CsTl2NbTe4 [I-42m], (001) surface, 9.0 Å film
functional: r2SCAN+D3(BJ)
E_vac − E_CBM: 3.48 eV

YAl [Pm-3m], (110) surface, 10.1 Å film
functional: r2SCAN-L
electron work function: 3.30 eV

F₆MnNaRb₂, (100)-cut slab, around 12 angstroms thick, outermost fluorine swapped out for bromine
functional: HSE06 hybrid DFT
near-Fermi-level density of states (DOS, window half-width ≈ 0.2 eV): 0.040 states/eV per atom
spin polarization P close to the Fermi level: 10.11 %
largest local magnetic moment (spin contribution): 4.017 Bohr magnetons

AgCu₅ (110) surface [Amm2, orthorhombic], 4.4 Å thick film
functional: HSE06 hybrid DFT
calculated bandgap energy: 0.00 eV

As₂Te₅ [C2/m, monoclinic], neutral point defect Teᵢ, 35-atom host supercell
functional: HSE06+D3(BJ)
near-Fermi-level density of states (DOS, window half-width ≈ 0.4 eV): 0.190 states/eV per atom

HfN₇Ti₂Zr₄ [R3m, rhombohedral]
functional: r2SCAN meta-GGA
E_form: -1.90 eV atom⁻¹

Cd₂Mg₂S₃Se [Cm, monoclinic]
functional: PET-OMat-S (machine-learned potential)
V/N: 25.5 Å³ per atom

ScTe [P4/nmm, tetragonal], neutral point defect Teᵢ, 32-atom host supercell
functional: HSE06 hybrid DFT
near-Fermi-level density of states (DOS, window half-width ≈ 0.4 eV): 0.490 states/eV per atom

Co₂NiSi₄Ti₂ (11-20) surface [P-3m1, trigonal], 5.7 Å thick film
functional: HSE06 hybrid DFT
remark: doubtful: it includes the strain energy of another functional's geometry
E_surf: 1.94 J m⁻²

ZnIr2Pd5 [Imma]
functional: DFT (PBEsol)
near-Fermi-level density of states (DOS, window half-width ≈ 0.4 eV): 1.162 states/eV per atom

Cd₂MgSe₃ [Cm, monoclinic], point defect As(Se) (site 2 of 6), site fraction 1/12
functional: DFT (PBEsol)
remark: doubtful: it relaxed to a cell whose proportions differ from the given one's by over 8%
substitutional energy: 2.16 eV

Lu₂MgO₆Ti (11-20) surface [R-3, rhombohedral], 5.4 Å thick film
functional: HSE06 hybrid DFT
E_vac − E_CBM: 2.15 eV

Si₈Ta₂Ti₃Zr₃ [Pm, monoclinic]
functional: HISS
near-Fermi-level density of states (DOS, window half-width ≈ 0.4 eV): 0.374 states/eV per atom

CoCr₄GaS₈ [F-43m, cubic]
functional: r2SCAN+rVV10
calculated widest gap in the density of states around EF: 0.214 eV
calculated HOMO-LUMO gap: 0.162 eV

Bi₂SnZr₆ [P31m, trigonal], neutral point defect Bi(Zr) (4-fold site), 27-atom host supercell
functional: HSE06 hybrid DFT
near-Fermi-level density of states (DOS, window half-width ≈ 0.4 eV): 0.453 states/eV per atom

NiV₅ [Cmmm, orthorhombic]
functional: MEAM (force field)
bulk modulus K: 176 GPa